HSE06 gives the (110) face of orthorhombic Bi2MgBa2 [#36] (14.4 Å thick) an average nearest-neighbour interatomic distance of 3.118 angstrom, a geometric slab thickness excluding atomic radii of 14.02 angstrom and a minimum distance between any two atoms of 2.867 angstrom.